Al$_x$Ga$_{1-x}$N (x = 0.625)/Al$_x$Ga$_{1-x}$N (x = 0.4375) (substrate: GaN(0001)) | HSE06 + SOC | conduction band offset (Al$_{0.4375}$Ga$_{0.5625}$N relative to Al$_{0.625}$Ga$_{0.375}$N): -0.253 eV | theoretical band gap E$_g$ of Al$_{0.625}$Ga$_{0.375}$N: 4.310 eV | theoretical band gap E$_g$ of Al$_{0.4375}$Ga$_{0.5625}$N: 4.003 eV
KTa0.25Nb0.75O3/CaZrO3 on SrTiO3(001) | a dielectric-dependent hybrid + SOC (remark: this method failed a lab check: barrier for electrons) | conduction band offset (CaZrO$_3$ relative to KTa$_{0.25}$Nb$_{0.75}$O$_3$): 2.915 eV
In$_{0.75}$Ga$_{0.25}$As$_{0.4375}$P$_{0.1875}$Sb$_{0.375}$/InAs (substrate: GaSb(001)) | HSE06 + SOC | conduction band offset (InAs relative to In$_{0.75}$Ga$_{0.25}$As$_{0.4375}$P$_{0.1875}$Sb$_{0.375}$): -0.295 eV | valence band offset (In$_{0.75}$Ga$_{0.25}$As$_{0.4375}$P$_{0.1875}$Sb$_{0.375}$ relative to InAs): 0.275 eV | theoretical band gap E$_g$ of In$_{0.75}$Ga$_{0.25}$As$_{0.4375}$P$_{0.1875}$Sb$_{0.375}$: 0.282 eV | theoretical band gap E$_g$ of InAs: 0.263 eV
KNbO$_3$/LaScO$_3$ (substrate: KNbO$_3$(001)) | a dielectric-dependent hybrid + SOC (remark: this method failed a lab check: barrier for electrons) | conduction band offset (LaScO$_3$ relative to KNbO$_3$): 3.205 eV
Ba$_x$Sr$_{1-x}$HfO$_3$ (x = 0.5)/BaZrO$_3$ (substrate: Ba$_{0.5}$Sr$_{0.5}$HfO$_3$(001)) | a dielectric-dependent hybrid + SOC (remark: this method failed a lab check: barrier for electrons) | conduction band offset (BaZrO$_3$ relative to Ba$_{0.5}$Sr$_{0.5}$HfO$_3$): -0.654 eV
In0.8125Ga0.1875P/GaAs0.625Sb0.375 on GaAs(001) | HSE06 + SOC | conduction band offset (GaAs$_{0.625}$Sb$_{0.375}$ relative to In$_{0.8125}$Ga$_{0.1875}$P): 0.187 eV | valence band offset (In$_{0.8125}$Ga$_{0.1875}$P relative to GaAs$_{0.625}$Sb$_{0.375}$): -0.893 eV | theoretical band gap E$_g$ of In$_{0.8125}$Ga$_{0.1875}$P: 1.564 eV | theoretical band gap E$_g$ of GaAs$_{0.625}$Sb$_{0.375}$: 0.859 eV
PbHfO3/SrZr0.5Hf0.5O3 on SrZr0.5Hf0.5O3(001) | a dielectric-dependent hybrid + SOC (remark: this method failed a lab check: barrier for electrons) | conduction band offset (SrZr$_{0.5}$Hf$_{0.5}$O$_3$ relative to PbHfO$_3$): 1.309 eV
PbTiO3/Sr0.5Pb0.5HfO3 on KTaO3(001) | a dielectric-dependent hybrid + SOC (remark: this method failed a lab check: barrier for electrons) | conduction band offset (Sr$_{0.5}$Pb$_{0.5}$HfO$_3$ relative to PbTiO$_3$): 1.126 eV
ZnSe$_{1-x}$Te$_x$ (x = 0.6875)/MgSe$_{1-x}$Te$_x$ (x = 0.0625) (substrate: InP(001)) | HSE06 + SOC | conduction band offset (MgSe$_{0.9375}$Te$_{0.0625}$ relative to ZnSe$_{0.3125}$Te$_{0.6875}$): -0.004 eV | valence band offset (ZnSe$_{0.3125}$Te$_{0.6875}$ relative to MgSe$_{0.9375}$Te$_{0.0625}$): 1.333 eV | theoretical band gap E$_g$ of ZnSe$_{0.3125}$Te$_{0.6875}$: 1.854 eV | theoretical band gap E$_g$ of MgSe$_{0.9375}$Te$_{0.0625}$: 3.183 eV
Al$_{0.9375}$Ga$_{0.0625}$As$_{0.0625}$Sb$_{0.9375}$/In$_{0.9375}$Al$_{0.0625}$As$_{0.9375}$Sb$_{0.0625}$ (substrate: GaSb(001)) | HSE06 + SOC | conduction band offset (In$_{0.9375}$Al$_{0.0625}$As$_{0.9375}$Sb$_{0.0625}$ relative to Al$_{0.9375}$Ga$_{0.0625}$As$_{0.0625}$Sb$_{0.9375}$): -1.323 eV | valence band offset (Al$_{0.9375}$Ga$_{0.0625}$As$_{0.0625}$Sb$_{0.9375}$ relative to In$_{0.9375}$Al$_{0.0625}$As$_{0.9375}$Sb$_{0.0625}$): 0.147 eV | theoretical band gap E$_g$ of Al$_{0.9375}$Ga$_{0.0625}$As$_{0.0625}$Sb$_{0.9375}$: 1.474 eV | theoretical band gap E$_g$ of In$_{0.9375}$Al$_{0.0625}$As$_{0.9375}$Sb$_{0.0625}$: 0.298 eV
BiAl0.75Lu0.25O3–KTa0.75Sb0.25O3 heterointerface on a (001) KTa0.75Sb0.25O3 substrate | a dielectric-dependent hybrid + SOC (remark: this method failed a lab check: barrier for electrons) | conduction band offset (KTa$_{0.75}$Sb$_{0.25}$O$_3$ relative to BiAl$_{0.75}$Lu$_{0.25}$O$_3$): 0.408 eV
Hg$_{0.3125}$Mg$_{0.6875}$S$_{0.625}$Te$_{0.375}$/Al$_x$Ga$_{1-x}$Sb (x = 0.375) (substrate: GaSb(110)) | HSE06 + SOC (remark: this method failed a lab check: barrier for electrons) | conduction band offset (Al$_{0.375}$Ga$_{0.625}$Sb relative to Hg$_{0.3125}$Mg$_{0.6875}$S$_{0.625}$Te$_{0.375}$): 0.806 eV
GaAs$_{1-x}$P$_x$ (x = 0.4375)/GaAs (substrate: GaAs(001)) | HSE06 + SOC | conduction band offset (GaAs relative to GaAs$_{0.5625}$P$_{0.4375}$): -0.246 eV | valence band offset (GaAs$_{0.5625}$P$_{0.4375}$ relative to GaAs): -0.122 eV | theoretical band gap E$_g$ of GaAs$_{0.5625}$P$_{0.4375}$: 1.672 eV | theoretical band gap E$_g$ of GaAs: 1.304 eV
K$_x$Ag$_{1-x}$TaO$_3$ (x = 0.5)/KTa$_x$Nb$_{1-x}$O$_3$ (x = 0.5) (substrate: SrTiO$_3$(001)) | a dielectric-dependent hybrid + SOC (remark: this method failed a lab check: barrier for electrons) | conduction band offset (KTa$_{0.5}$Nb$_{0.5}$O$_3$ relative to K$_{0.5}$Ag$_{0.5}$TaO$_3$): -0.474 eV
Ge/MgS0.6875Se0.3125 on Ge(110) | HSE06 + SOC (remark: this method failed a lab check: barrier for electrons) | conduction band offset (MgS$_{0.6875}$Se$_{0.3125}$ relative to Ge): 0.439 eV
InAs$_{1-x}$P$_x$ (x = 0.4375)/InAs (substrate: InP(001)) | HSE06 + SOC | conduction band offset (InAs relative to InAs$_{0.5625}$P$_{0.4375}$): -0.212 eV | valence band offset (InAs$_{0.5625}$P$_{0.4375}$ relative to InAs): -0.237 eV | theoretical band gap E$_g$ of InAs$_{0.5625}$P$_{0.4375}$: 0.767 eV | theoretical band gap E$_g$ of InAs: 0.319 eV
In$_x$Ga$_{1-x}$As (x = 0.625)/Al$_{0.625}$Ga$_{0.375}$As$_{0.25}$Sb$_{0.75}$ (substrate: InP(001)) | HSE06 + SOC | conduction band offset (Al$_{0.625}$Ga$_{0.375}$As$_{0.25}$Sb$_{0.75}$ relative to In$_{0.625}$Ga$_{0.375}$As): 1.039 eV | valence band offset (In$_{0.625}$Ga$_{0.375}$As relative to Al$_{0.625}$Ga$_{0.375}$As$_{0.25}$Sb$_{0.75}$): -0.373 eV | theoretical band gap E$_g$ of In$_{0.625}$Ga$_{0.375}$As: 0.536 eV | theoretical band gap E$_g$ of Al$_{0.625}$Ga$_{0.375}$As$_{0.25}$Sb$_{0.75}$: 1.202 eV
GaP/In0.1875Ga0.8125P on GaP(001) | HSE06 + SOC | conduction band offset (In$_{0.1875}$Ga$_{0.8125}$P relative to GaP): -0.051 eV | valence band offset (GaP relative to In$_{0.1875}$Ga$_{0.8125}$P): -0.092 eV | theoretical band gap E$_g$ of GaP: 2.218 eV | theoretical band gap E$_g$ of In$_{0.1875}$Ga$_{0.8125}$P: 2.075 eV
β-(Al$_x$In$_{1-x}$)$_2$O$_3$ (x = 0.75)/β-(Al$_x$Ga$_{1-x}$)$_2$O$_3$ (x = 0.125) (substrate: β-Al$_{0.25}$Ga$_{1.75}$O$_3$(010)) | a dielectric-dependent hybrid + SOC | conduction band offset (β-Al$_{0.25}$Ga$_{1.75}$O$_3$ relative to β-Al$_{1.5}$In$_{0.5}$O$_3$): -0.549 eV | theoretical band gap E$_g$ of β-Al$_{1.5}$In$_{0.5}$O$_3$: 6.114 eV | theoretical band gap E$_g$ of β-Al$_{0.25}$Ga$_{1.75}$O$_3$: 5.310 eV
ZnSe/Ge (substrate: ZnS$_{0.625}$Te$_{0.375}$(110)) | HSE06 + SOC (remark: this method failed a lab check: barrier for electrons) | conduction band offset (Ge relative to ZnSe): -0.069 eV; vs measured: the interface of Ge with ZnSe: conduction band offset 0.51 eV (ZnSe's edge is the higher, average of several measurements, amorphous and crystalline Ge, photoemission)
In$_{0.5}$Ga$_{0.5}$As$_{0.5}$P$_{0.5}$/AlAs$_{1-x}$P$_x$ (x = 0.25) (substrate: GaAs(001)) | HSE06 + SOC | conduction band offset (AlAs$_{0.75}$P$_{0.25}$ relative to In$_{0.5}$Ga$_{0.5}$As$_{0.5}$P$_{0.5}$): 0.090 eV | valence band offset (In$_{0.5}$Ga$_{0.5}$As$_{0.5}$P$_{0.5}$ relative to AlAs$_{0.75}$P$_{0.25}$): 0.531 eV | theoretical band gap E$_g$ of In$_{0.5}$Ga$_{0.5}$As$_{0.5}$P$_{0.5}$: 1.320 eV | theoretical band gap E$_g$ of AlAs$_{0.75}$P$_{0.25}$: 1.941 eV
MgS/MgS0.8125Se0.1875 on GaAs(001) | HSE06 + SOC | conduction band offset (MgS$_{0.8125}$Se$_{0.1875}$ relative to MgS): -0.076 eV | valence band offset (MgS relative to MgS$_{0.8125}$Se$_{0.1875}$): -0.352 eV | theoretical band gap E$_g$ of MgS: 4.534 eV | theoretical band gap E$_g$ of MgS$_{0.8125}$Se$_{0.1875}$: 4.106 eV
Al0.6875Ga0.3125As0.3125Sb0.6875/Al0.5Ga0.5Sb on Al0.8125Ga0.1875Sb(001) | HSE06 + SOC | conduction band offset (Al$_{0.5}$Ga$_{0.5}$Sb relative to Al$_{0.6875}$Ga$_{0.3125}$As$_{0.3125}$Sb$_{0.6875}$): 0.132 eV | valence band offset (Al$_{0.6875}$Ga$_{0.3125}$As$_{0.3125}$Sb$_{0.6875}$ relative to Al$_{0.5}$Ga$_{0.5}$Sb): -0.113 eV | theoretical band gap E$_g$ of Al$_{0.6875}$Ga$_{0.3125}$As$_{0.3125}$Sb$_{0.6875}$: 1.152 eV | theoretical band gap E$_g$ of Al$_{0.5}$Ga$_{0.5}$Sb: 1.171 eV
Al$_x$Ga$_{1-x}$As (x = 0.875)/In$_{0.1875}$Al$_{0.5625}$Ga$_{0.25}$As (substrate: Al$_{0.875}$Ga$_{0.125}$As(001)) | HSE06 + SOC | conduction band offset (In$_{0.1875}$Al$_{0.5625}$Ga$_{0.25}$As relative to Al$_{0.875}$Ga$_{0.125}$As): 0.108 eV | valence band offset (Al$_{0.875}$Ga$_{0.125}$As relative to In$_{0.1875}$Al$_{0.5625}$Ga$_{0.25}$As): -0.234 eV | theoretical band gap E$_g$ of Al$_{0.875}$Ga$_{0.125}$As: 1.985 eV | theoretical band gap E$_g$ of In$_{0.1875}$Al$_{0.5625}$Ga$_{0.25}$As: 1.859 eV
SrZrO$_3$/LaAl$_x$Lu$_{1-x}$O$_3$ (x = 0.25) (substrate: KTaO$_3$(001)) | a dielectric-dependent hybrid + SOC (remark: this method failed a lab check: barrier for electrons) | conduction band offset (LaAl$_{0.25}$Lu$_{0.75}$O$_3$ relative to SrZrO$_3$): 1.527 eV
β-AlGaO$_3$/β-Ga$_2$O$_3$ (substrate: β-AlGaO$_3$(010)) | a dielectric-dependent hybrid + SOC | conduction band offset (β-Ga$_2$O$_3$ relative to β-AlGaO$_3$): -1.153 eV | theoretical band gap E$_g$ of β-AlGaO$_3$: 6.405 eV | theoretical band gap E$_g$ of β-Ga$_2$O$_3$: 5.234 eV
AlAs$_{1-x}$P$_x$ (x = 0.75)/In$_x$Al$_{1-x}$P (x = 0.375) (substrate: GaAs(001)) | HSE06 + SOC | conduction band offset (In$_{0.375}$Al$_{0.625}$P relative to AlAs$_{0.25}$P$_{0.75}$): 0.256 eV | valence band offset (AlAs$_{0.25}$P$_{0.75}$ relative to In$_{0.375}$Al$_{0.625}$P): 0.015 eV | theoretical band gap E$_g$ of AlAs$_{0.25}$P$_{0.75}$: 1.870 eV | theoretical band gap E$_g$ of In$_{0.375}$Al$_{0.625}$P: 2.141 eV
Ge/Si$_{0.46875}$Ge$_{0.4375}$Sn$_{0.09375}$ (substrate: Ge(001)) | HSE06 + SOC | conduction band offset (Si$_{0.46875}$Ge$_{0.4375}$Sn$_{0.09375}$ relative to Ge): -0.139 eV | valence band offset (Ge relative to Si$_{0.46875}$Ge$_{0.4375}$Sn$_{0.09375}$): 0.212 eV | theoretical band gap E$_g$ of Ge: 0.716 eV | theoretical band gap E$_g$ of Si$_{0.46875}$Ge$_{0.4375}$Sn$_{0.09375}$: 0.788 eV
Al0.5Ga0.5P/GaP on GaP(001) | HSE06 + SOC | conduction band offset (GaP relative to Al$_{0.5}$Ga$_{0.5}$P): 0.299 eV | valence band offset (Al$_{0.5}$Ga$_{0.5}$P relative to GaP): -0.294 eV | theoretical band gap E$_g$ of Al$_{0.5}$Ga$_{0.5}$P: 2.213 eV | theoretical band gap E$_g$ of GaP: 2.218 eV
AlAs$_{1-x}$Sb$_x$ (x = 0.75)/Al$_x$Ga$_{1-x}$Sb (x = 0.125) (substrate: AlAs$_{0.25}$Sb$_{0.75}$(001)) | HSE06 + SOC | conduction band offset (Al$_{0.125}$Ga$_{0.875}$Sb relative to AlAs$_{0.25}$Sb$_{0.75}$): -0.126 eV | valence band offset (AlAs$_{0.25}$Sb$_{0.75}$ relative to Al$_{0.125}$Ga$_{0.875}$Sb): -0.586 eV | theoretical band gap E$_g$ of AlAs$_{0.25}$Sb$_{0.75}$: 1.473 eV | theoretical band gap E$_g$ of Al$_{0.125}$Ga$_{0.875}$Sb: 0.761 eV
CdS$_{1-x}$Te$_x$ (x = 0.625)/Cd$_x$Mg$_{1-x}$Te (x = 0.6875) (substrate: CdTe(001)) | HSE06 + SOC | conduction band offset (Cd$_{0.6875}$Mg$_{0.3125}$Te relative to CdS$_{0.375}$Te$_{0.625}$): 0.588 eV | valence band offset (CdS$_{0.375}$Te$_{0.625}$ relative to Cd$_{0.6875}$Mg$_{0.3125}$Te): 0.044 eV | theoretical band gap E$_g$ of CdS$_{0.375}$Te$_{0.625}$: 1.094 eV | theoretical band gap E$_g$ of Cd$_{0.6875}$Mg$_{0.3125}$Te: 1.725 eV
Al$_x$Ga$_{1-x}$Sb (x = 0.625)/In$_x$Ga$_{1-x}$Sb (x = 0.5625) (substrate: In$_{0.5625}$Ga$_{0.4375}$Sb(110)) | HSE06 + SOC | conduction band offset (In$_{0.5625}$Ga$_{0.4375}$Sb relative to Al$_{0.625}$Ga$_{0.375}$Sb): -0.440 eV | valence band offset (Al$_{0.625}$Ga$_{0.375}$Sb relative to In$_{0.5625}$Ga$_{0.4375}$Sb): -0.176 eV | theoretical band gap E$_g$ of Al$_{0.625}$Ga$_{0.375}$Sb: 0.793 eV | theoretical band gap E$_g$ of In$_{0.5625}$Ga$_{0.4375}$Sb: 0.176 eV